DFT results

r2SCAN+rVV10 gives the 121Sb Mössbauer spectrum of La4SbTe3 (I4/mmm) an isomer shift against InSb (Sb) of 1.20 mm/s, a quadrupole coupling (Sb) of 1.05 mm/s, a field gradient Vzz (Sb) of -2.40 ×10²¹ V/m² and a field gradient's asymmetry (Sb) of 0.00.
r²SCAN predicts that the 121Sb Mössbauer spectrum of La2Au3Sb (Fmmm) has an isomer shift against InSb (Sb) of 1.15 mm/s, a quadrupole coupling (Sb) of 6.32 mm/s, a field gradient Vzz (Sb) of -14.4 ×10²¹ V/m² and a field gradient's asymmetry (Sb) of 0.01.
r²SCAN predicts that Sb-121 Mossbauer data on Zr<sub>6</sub>TiSb<sub>2</sub> (#189) has an isomer shift against InSb (Sb) of 2.12 mm/s, a quadrupole coupling (Sb) of -1.28 mm/s, a field gradient Vzz (Sb) of 2.92 ×10²¹ V/m² and a field gradient's asymmetry (Sb) of 0.00.
r²SCAN gives the 121Sb Mössbauer spectrum of Zr10AlSnSb4 (I422) an isomer shift against InSb (Sb) of 2.23 mm/s, a quadrupole coupling (Sb) of -5.38 mm/s, a field gradient Vzz (Sb) of 12.3 ×10²¹ V/m² and a field gradient's asymmetry (Sb) of 0.82.
r²SCAN predicts that Sb-121 Mossbauer data on V<sub>3</sub>Sb(PO<sub>4</sub>)<sub>6</sub> (#1) has an isomer shift against InSb (Sb) of 9.75 mm/s, a quadrupole coupling (Sb) of -0.57 mm/s, a field gradient Vzz (Sb) of 1.29 ×10²¹ V/m² and a field gradient's asymmetry (Sb) of 0.35.
r²SCAN predicts that Sb-121 Mossbauer data on SnVSbO<sub>6</sub> (#163) has an isomer shift against InSb (Sb) of 7.88 mm/s, a quadrupole coupling (Sb) of -1.42 mm/s, a field gradient Vzz (Sb) of 3.24 ×10²¹ V/m² and a field gradient's asymmetry (Sb) of 0.01.
r2SCAN+rVV10 predicts that the 121Sb Mössbauer spectrum of LiSbBr4 (P2/m) has an isomer shift against InSb (Sb) of -9.82 mm/s, a quadrupole coupling (Sb) of 4.66 mm/s, a field gradient Vzz (Sb) of -10.6 ×10²¹ V/m² and a field gradient's asymmetry (Sb) of 0.15.
r2SCAN+rVV10 predicts that Sb-121 Mossbauer data on Ca<sub>3</sub>YSb<sub>2</sub> (#71) has an isomer shift against InSb (Sb) of 1.69 mm/s, a quadrupole coupling (Sb) of -1.15 mm/s, a field gradient Vzz (Sb) of 2.63 ×10²¹ V/m² and a field gradient's asymmetry (Sb) of 0.87.
r²SCAN gives Sb-121 Mossbauer data on Zr<sub>4</sub>AuC<sub>2</sub>Sb (#187) an isomer shift against InSb (Sb) of 0.09 mm/s, a quadrupole coupling (Sb) of 10.98 mm/s, a field gradient Vzz (Sb) of -25.0 ×10²¹ V/m² and a field gradient's asymmetry (Sb) of 0.00.
r2SCAN+rVV10 gives the 121Sb Mössbauer spectrum of Ba2InSbTe5 (Pnma) an isomer shift against InSb (Sb) of -6.30 mm/s, a quadrupole coupling (Sb) of 3.71 mm/s, a field gradient Vzz (Sb) of -8.47 ×10²¹ V/m² and a field gradient's asymmetry (Sb) of 0.19.
r²SCAN predicts that Sb-121 Mossbauer data on LaAu<sub>4</sub>Sb (#216) has an isomer shift against InSb (Sb) of -3.21 mm/s and a quadrupole coupling (Sb) of 0.00 mm/s.
r2SCAN+rVV10 gives Sb-121 Mossbauer data on CuSb<sub>2</sub>F<sub>12</sub> (#2) an isomer shift against InSb (Sb) of 9.69 mm/s, a quadrupole coupling (Sb) of -2.45 mm/s, a field gradient Vzz (Sb) of 5.59 ×10²¹ V/m² and a field gradient's asymmetry (Sb) of 0.27.
r²SCAN gives the 121Sb Mössbauer spectrum of NiMnSbO6 (P-31c) an isomer shift against InSb (Sb) of 7.65 mm/s, a quadrupole coupling (Sb) of -2.78 mm/s, a field gradient Vzz (Sb) of 6.34 ×10²¹ V/m² and a field gradient's asymmetry (Sb) of 0.00.
r²SCAN gives the 121Sb Mössbauer spectrum of Hf4Bi2SbP (P-3m1) an isomer shift against InSb (Sb) of 2.03 mm/s, a quadrupole coupling (Sb) of -1.14 mm/s, a field gradient Vzz (Sb) of 2.60 ×10²¹ V/m² and a field gradient's asymmetry (Sb) of 0.00.
r2SCAN+rVV10 gives Sb-121 Mossbauer data on AmScSb (#129) an isomer shift against InSb (Sb) of 1.77 mm/s, a quadrupole coupling (Sb) of -0.97 mm/s, a field gradient Vzz (Sb) of 2.20 ×10²¹ V/m² and a field gradient's asymmetry (Sb) of 0.00.
r²SCAN gives Sb-121 Mossbauer data on Y<sub>2</sub>Sc<sub>2</sub>CSb<sub>2</sub> (#139) an isomer shift against InSb (Sb) of 1.92 mm/s, a quadrupole coupling (Sb) of 0.13 mm/s, a field gradient Vzz (Sb) of -0.29 ×10²¹ V/m² and a field gradient's asymmetry (Sb) of 0.00.